DFT results

orthorhombic In2AlP2Sb [Imm2] by PBEsol → formation energy -0.18 eV/atom
trigonal Mg2AsI [P3m1], (10-10) in-plane biaxial strain of -1.5% by r2SCAN0 → theoretical direct band gap 3.598 eV
rhombohedral ordered Zr0.5Ti0.5N [R-3m] by PBEsol → volume per atom 10.6 Å³ per atom
trigonal TaV2Si3C6 [P3m1] by r2SCAN → theoretical Eg 0.00 eV